Relaxed structures from a DFT study of AlBrCl2 adsorbed on Al-terminated D023-ZrAl3(110)

They can include metastable forms and reference structures, such as a clean host or a free molecule. Learned potentials proposed many of the starting structures, and made any amorphous part.

A slab (Al67BrCl2Zr18), relaxed in rev-vdW-DF2 with the first 48 atoms held:
88
Lattice="12.1265 0 0 -0.2084 12.1247 0 0 0 25" pbc="T T F"
Al 6.063 0 6
Al 0.993 1.01 6
Al 8.05 2.021 6
Al 2.979 3.031 6
Al 10.036 4.042 6
Al 4.966 5.052 6
Al -0.104 6.062 6
Al 6.952 7.073 6
Al 1.882 8.083 6
Al 8.938 9.094 6
Al 3.869 10.104 6
Al 10.925 11.114 6
Al 3.529 0.505 7.417
Zr 10.662 1.439 7.417
Zr 5.437 2.602 7.417
Al 0.444 3.537 7.417
Al 7.502 4.546 7.417
Zr 2.508 5.481 7.417
Zr 9.41 6.644 7.417
Al 4.416 7.579 7.417
Al 11.474 8.588 7.417
Zr 6.481 9.523 7.417
Zr 1.256 10.685 7.417
Al 8.389 11.62 7.417
Al 6.063 0 8.834
Al 0.993 1.01 8.834
Al 8.05 2.021 8.834
Al 2.979 3.031 8.834
Al 10.036 4.042 8.834
Al 4.966 5.052 8.834
Al -0.104 6.062 8.834
Al 6.952 7.073 8.834
Al 1.882 8.083 8.834
Al 8.938 9.094 8.834
Al 3.869 10.104 8.834
Al 10.925 11.114 8.834
Zr 3.451 0.581 10.25
Al 10.584 1.516 10.25
Al 5.515 2.525 10.25
Zr 0.522 3.46 10.25
Zr 7.423 4.623 10.25
Al 2.43 5.558 10.25
Al 9.488 6.567 10.25
Zr 4.495 7.502 10.25
Zr 11.396 8.665 10.25
Al 6.403 9.599 10.25
Al 1.334 10.608 10.25
Zr 8.467 11.543 10.25
Al 6.055 0.002 11.574
Al 8.051 2.022 11.584
Al 10.032 4.038 11.582
Al -0.105 6.061 11.561
Al 1.883 8.083 11.596
Al 3.868 10.099 11.6
Al 1.008 1.018 11.707
Al 2.968 3.019 11.714
Al 4.978 5.072 11.722
Al 6.931 7.062 11.724
Al 8.94 9.1 11.707
Al 10.914 11.096 11.712
Zr 5.453 2.606 13.042
Zr 2.492 5.485 13.04
Zr 9.409 6.627 13.043
Zr 10.673 1.427 13.057
Zr 6.465 9.545 13.06
Zr 1.268 10.664 13.07
Al 3.492 0.567 13.337
Al 0.51 3.47 13.39
Al 7.431 4.617 13.428
Al 4.437 7.563 13.448
Al 11.404 8.64 13.387
Al 8.47 11.545 13.448
Al 6.097 0.031 14.217
Al 8.062 2.026 14.237
Al 10.031 4.021 14.233
Al 12 6.015 14.195
Al 1.843 8.002 14.33
Al 3.903 10.189 14.346
Al 1.005 1.033 14.505
Al 2.978 3.016 14.53
Al 4.958 5.078 14.542
Al 6.926 7.072 14.544
Al 8.932 9.075 14.512
Al 10.933 11.149 14.646
Al 1.38 10.372 15.858
Cl 1.462 8.186 16.682
Cl 3.361 10.896 16.808
Br 11.587 11.08 17.237

A slab (Al67BrCl2Zr18), relaxed in rev-vdW-DF2 with the first 48 atoms held:
88
Lattice="12.1265 0 0 -0.2084 12.1247 0 0 0 25" pbc="T T F"
Al 6.063 0 6
Al 0.993 1.01 6
Al 8.05 2.021 6
Al 2.979 3.031 6
Al 10.036 4.042 6
Al 4.966 5.052 6
Al -0.104 6.062 6
Al 6.952 7.073 6
Al 1.882 8.083 6
Al 8.938 9.094 6
Al 3.869 10.104 6
Al 10.925 11.114 6
Al 3.529 0.505 7.417
Zr 10.662 1.439 7.417
Zr 5.437 2.602 7.417
Al 0.444 3.537 7.417
Al 7.502 4.546 7.417
Zr 2.508 5.481 7.417
Zr 9.41 6.644 7.417
Al 4.416 7.579 7.417
Al 11.474 8.588 7.417
Zr 6.481 9.523 7.417
Zr 1.256 10.685 7.417
Al 8.389 11.62 7.417
Al 6.063 0 8.834
Al 0.993 1.01 8.834
Al 8.05 2.021 8.834
Al 2.979 3.031 8.834
Al 10.036 4.042 8.834
Al 4.966 5.052 8.834
Al -0.104 6.062 8.834
Al 6.952 7.073 8.834
Al 1.882 8.083 8.834
Al 8.938 9.094 8.834
Al 3.869 10.104 8.834
Al 10.925 11.114 8.834
Zr 3.451 0.581 10.25
Al 10.584 1.516 10.25
Al 5.515 2.525 10.25
Zr 0.522 3.46 10.25
Zr 7.423 4.623 10.25
Al 2.43 5.558 10.25
Al 9.488 6.567 10.25
Zr 4.495 7.502 10.25
Zr 11.396 8.665 10.25
Al 6.403 9.599 10.25
Al 1.334 10.608 10.25
Zr 8.467 11.543 10.25
Al 6.067 0.004 11.583
Al 8.048 2.018 11.586
Al 10.043 4.038 11.586
Al -0.103 6.07 11.566
Al 1.877 8.081 11.611
Al 3.866 10.104 11.572
Al 1.002 1.016 11.709
Al 2.968 3.021 11.706
Al 4.976 5.07 11.712
Al 6.953 7.073 11.693
Al 8.959 9.111 11.722
Al 10.913 11.094 11.723
Zr 10.645 1.436 13.042
Zr 9.427 6.629 13.049
Zr 6.477 9.542 13.04
Zr 1.272 10.674 13.046
Zr 5.433 2.607 13.059
Zr 2.488 5.488 13.078
Al 3.47 0.558 13.397
Al 0.496 3.447 13.357
Al 7.426 4.623 13.45
Al 4.479 7.519 13.385
Al 11.449 8.62 13.427
Al 8.457 11.554 13.423
Al 6.067 0.015 14.236
Al 8.044 2.022 14.241
Al 10.028 4.021 14.239
Al 11.997 6.005 14.212
Al 3.883 10.132 14.214
Al 1.912 8.133 14.367
Al 0.994 1.009 14.517
Al 2.974 2.995 14.502
Al 6.97 7.107 14.478
Al 8.963 9.102 14.541
Al 10.927 11.088 14.542
Al 4.964 5.023 14.634
Al 2.427 5.641 15.923
Cl 2.058 7.803 16.726
Cl 4.566 5.405 16.93
Br 1.091 4.365 17.354

A slab (Al67BrCl2Zr18), relaxed in rev-vdW-DF2 with the first 48 atoms held:
88
Lattice="12.1265 0 0 -0.2084 12.1247 0 0 0 25" pbc="T T F"
Al 6.063 0 6
Al 0.993 1.01 6
Al 8.05 2.021 6
Al 2.979 3.031 6
Al 10.036 4.042 6
Al 4.966 5.052 6
Al -0.104 6.062 6
Al 6.952 7.073 6
Al 1.882 8.083 6
Al 8.938 9.094 6
Al 3.869 10.104 6
Al 10.925 11.114 6
Al 3.529 0.505 7.417
Zr 10.662 1.439 7.417
Zr 5.437 2.602 7.417
Al 0.444 3.537 7.417
Al 7.502 4.546 7.417
Zr 2.508 5.481 7.417
Zr 9.41 6.644 7.417
Al 4.416 7.579 7.417
Al 11.474 8.588 7.417
Zr 6.481 9.523 7.417
Zr 1.256 10.685 7.417
Al 8.389 11.62 7.417
Al 6.063 0 8.834
Al 0.993 1.01 8.834
Al 8.05 2.021 8.834
Al 2.979 3.031 8.834
Al 10.036 4.042 8.834
Al 4.966 5.052 8.834
Al -0.104 6.062 8.834
Al 6.952 7.073 8.834
Al 1.882 8.083 8.834
Al 8.938 9.094 8.834
Al 3.869 10.104 8.834
Al 10.925 11.114 8.834
Zr 3.451 0.581 10.25
Al 10.584 1.516 10.25
Al 5.515 2.525 10.25
Zr 0.522 3.46 10.25
Zr 7.423 4.623 10.25
Al 2.43 5.558 10.25
Al 9.488 6.567 10.25
Zr 4.495 7.502 10.25
Zr 11.396 8.665 10.25
Al 6.403 9.599 10.25
Al 1.334 10.608 10.25
Zr 8.467 11.543 10.25
Al 6.066 0.002 11.585
Al 8.05 2.03 11.599
Al 10.028 4.039 11.561
Al -0.101 6.058 11.588
Al 1.885 8.087 11.588
Al 3.865 10.1 11.585
Al 1.008 1.025 11.711
Al 2.984 3.031 11.693
Al 4.988 5.068 11.724
Al 6.933 7.051 11.723
Al 8.933 9.086 11.679
Al 10.913 11.102 11.703
Zr 5.457 2.589 13.048
Zr 2.509 5.503 13.04
Zr 9.424 6.618 13.043
Zr 6.458 9.527 13.038
Zr 10.652 1.444 13.072
Zr 1.255 10.695 13.07
Al 3.463 0.579 13.448
Al 0.543 3.466 13.351
Al 7.468 4.575 13.419
Al 4.48 7.518 13.415
Al 11.407 8.639 13.407
Al 8.449 11.545 13.367
Al 10.084 4.055 14.198
Al -0.087 6.061 14.241
Al 1.881 8.094 14.244
Al 3.858 10.109 14.241
Al 5.844 12.117 14.233
Al 8.022 2.005 14.334
Al 8.9 9.058 14.445
Al 3.006 3.062 14.479
Al 4.996 5.063 14.543
Al 6.94 7.047 14.543
Al 1.006 1.028 14.608
Al 10.959 11.061 14.576
Al 10.534 1.334 15.869
Cl 10.331 11.284 16.849
Cl 0.364 1.848 16.929
Br 8.613 2.207 17.043

A slab (Al67BrCl2Zr18), relaxed in rev-vdW-DF2 with the first 48 atoms held:
88
Lattice="12.1265 0 0 -0.2084 12.1247 0 0 0 25" pbc="T T F"
Al 6.063 0 6
Al 0.993 1.01 6
Al 8.05 2.021 6
Al 2.979 3.031 6
Al 10.036 4.042 6
Al 4.966 5.052 6
Al -0.104 6.062 6
Al 6.952 7.073 6
Al 1.882 8.083 6
Al 8.938 9.094 6
Al 3.869 10.104 6
Al 10.925 11.114 6
Al 3.529 0.505 7.417
Zr 10.662 1.439 7.417
Zr 5.437 2.602 7.417
Al 0.444 3.537 7.417
Al 7.502 4.546 7.417
Zr 2.508 5.481 7.417
Zr 9.41 6.644 7.417
Al 4.416 7.579 7.417
Al 11.474 8.588 7.417
Zr 6.481 9.523 7.417
Zr 1.256 10.685 7.417
Al 8.389 11.62 7.417
Al 6.063 0 8.834
Al 0.993 1.01 8.834
Al 8.05 2.021 8.834
Al 2.979 3.031 8.834
Al 10.036 4.042 8.834
Al 4.966 5.052 8.834
Al -0.104 6.062 8.834
Al 6.952 7.073 8.834
Al 1.882 8.083 8.834
Al 8.938 9.094 8.834
Al 3.869 10.104 8.834
Al 10.925 11.114 8.834
Zr 3.451 0.581 10.25
Al 10.584 1.516 10.25
Al 5.515 2.525 10.25
Zr 0.522 3.46 10.25
Zr 7.423 4.623 10.25
Al 2.43 5.558 10.25
Al 9.488 6.567 10.25
Zr 4.495 7.502 10.25
Zr 11.396 8.665 10.25
Al 6.403 9.599 10.25
Al 1.334 10.608 10.25
Zr 8.467 11.543 10.25
Al 6.061 -0.001 11.586
Al 8.046 2.028 11.586
Al 10.043 4.044 11.564
Al 12.02 6.056 11.613
Al 1.881 8.081 11.572
Al 3.872 10.107 11.582
Al 1.01 1.031 11.722
Al 2.96 3.019 11.723
Al 4.973 5.062 11.711
Al 6.943 7.059 11.707
Al 8.956 9.103 11.712
Al 10.926 11.115 11.691
Zr 10.647 1.456 13.049
Zr 5.434 2.586 13.044
Zr 2.497 5.497 13.045
Zr 1.275 10.681 13.04
Zr 9.417 6.623 13.085
Zr 6.485 9.518 13.054
Al 3.462 0.571 13.423
Al 0.477 3.511 13.424
Al 7.41 4.598 13.364
Al 4.469 7.522 13.391
Al 11.413 8.649 13.388
Al 8.467 11.544 13.44
Al 8.03 2.01 14.239
Al 9.982 4.012 14.207
Al 1.911 8.097 14.213
Al 3.884 10.108 14.236
Al 5.857 12.118 14.241
Al -0.051 6.092 14.368
Al 1.002 1.034 14.541
Al 2.952 3.033 14.542
Al 4.963 5.056 14.522
Al 6.91 7.072 14.504
Al 10.959 11.132 14.475
Al 8.901 9.089 14.634
Al 9.576 6.533 15.932
Cl 11.758 6.216 16.719
Br 9.27 8.798 17.104
Cl 8.467 5.229 17.258

A slab (Al67BrCl2Zr18), relaxed in rev-vdW-DF2 with the first 48 atoms held:
88
Lattice="12.1265 0 0 -0.2084 12.1247 0 0 0 25" pbc="T T F"
Al 6.063 0 6
Al 0.993 1.01 6
Al 8.05 2.021 6
Al 2.979 3.031 6
Al 10.036 4.042 6
Al 4.966 5.052 6
Al -0.104 6.062 6
Al 6.952 7.073 6
Al 1.882 8.083 6
Al 8.938 9.094 6
Al 3.869 10.104 6
Al 10.925 11.114 6
Al 3.529 0.505 7.417
Zr 10.662 1.439 7.417
Zr 5.437 2.602 7.417
Al 0.444 3.537 7.417
Al 7.502 4.546 7.417
Zr 2.508 5.481 7.417
Zr 9.41 6.644 7.417
Al 4.416 7.579 7.417
Al 11.474 8.588 7.417
Zr 6.481 9.523 7.417
Zr 1.256 10.685 7.417
Al 8.389 11.62 7.417
Al 6.063 0 8.834
Al 0.993 1.01 8.834
Al 8.05 2.021 8.834
Al 2.979 3.031 8.834
Al 10.036 4.042 8.834
Al 4.966 5.052 8.834
Al -0.104 6.062 8.834
Al 6.952 7.073 8.834
Al 1.882 8.083 8.834
Al 8.938 9.094 8.834
Al 3.869 10.104 8.834
Al 10.925 11.114 8.834
Zr 3.451 0.581 10.25
Al 10.584 1.516 10.25
Al 5.515 2.525 10.25
Zr 0.522 3.46 10.25
Zr 7.423 4.623 10.25
Al 2.43 5.558 10.25
Al 9.488 6.567 10.25
Zr 4.495 7.502 10.25
Zr 11.396 8.665 10.25
Al 6.403 9.599 10.25
Al 1.334 10.608 10.25
Zr 8.467 11.543 10.25
Al 6.058 0.003 11.588
Al 8.053 2.023 11.588
Al 10.032 4.038 11.585
Al -0.102 6.065 11.584
Al 1.892 8.083 11.601
Al 3.865 10.096 11.561
Al 1.007 1.025 11.711
Al 2.979 3.035 11.694
Al 4.982 5.074 11.723
Al 6.931 7.054 11.723
Al 8.931 9.088 11.679
Al 10.913 11.102 11.704
Zr 5.46 2.603 13.039
Zr 2.494 5.5 13.048
Zr 9.415 6.62 13.038
Zr 6.455 9.537 13.043
Zr 10.673 1.438 13.071
Zr 1.262 10.675 13.072
Al 3.457 0.603 13.351
Al 0.521 3.471 13.449
Al 7.439 4.61 13.416
Al 4.446 7.545 13.418
Al 11.4 8.645 13.367
Al 8.444 11.553 13.409
Al 6.063 0.017 14.241
Al 8.061 2.02 14.243
Al 10.041 4.031 14.24
Al 12.015 6.05 14.232
Al 3.882 10.154 14.197
Al 1.868 8.054 14.339
Al 8.905 9.054 14.445
Al 3.011 3.058 14.48
Al 4.976 5.082 14.542
Al 6.928 7.061 14.542
Al 1.012 1.022 14.607
Al 10.874 11.145 14.576
Al 1.162 10.553 15.87
Cl 11.119 10.511 16.85
Cl 1.853 0.386 16.936
Br 2.07 8.638 17.034
